Calculated properties

subsurface interstitial P under the Ti(0001) surface, 1.9 P atoms/nm², most stable site 2.15 to 4.3 Å deep by rev-vdW-DF2 (remark: magnetic, but relaxed without spin; a whole plane shifted sideways, so it may depend on the slab's size) → height of P above the clean surface's top atoms -3.14 Å, distance from P to the nearest Ti 2.35 Å, Bader charge of P -1.84 e